{"formula": "Cu", "sg": "Fm-3m", "case": "solute Zn on the (111) surface, unreconstructed, with the B step (close-packed, with a triangular microfacet), on the vicinal (332) surface with terraces 11.7 Å wide, one Zn per 7.6 Å of step, with Zn as an adatom on the terrace, in an fcc hollow", "xc": "GGA-PBEsol", "vertical distance above the unrelaxed terrace plane [Å]": 1.86, "d_min(Zn-Cu) [Å]": 2.41}
{"formula": "splitting of surface-bound Ta(CH3)2(NH)Cl2 into surface-bound Ta(CH3)(NH)Cl2 and CH3 on the nitrogen-terminated (10-11) face of the epsilon phase of TaN", "xc": "harmonic transition-state theory on optB88-vdW//rev-vdW-DF2", "remark": "the same calculation in rev-vdW-DF2 missed its lab check on barriers", "lg(k_fwd/s⁻¹) at 200 °C": 6.0, "lg(k_fwd/s⁻¹) at 300 °C": 7.3, "lg(k_fwd/s⁻¹) at 400 °C": 8.2}